{"formula": "La5Se2S5", "sg": "C2/m, #12", "xc": "DFT (PBEsol)", "G [GPa]": 29, "elastic modulus [GPa]": 77}
{"formula": "ReOs2Ir", "sg": "Cmcm, #63", "xc": "DFT (r2SCAN)", "G [GPa]": 263, "elastic modulus [GPa]": 651}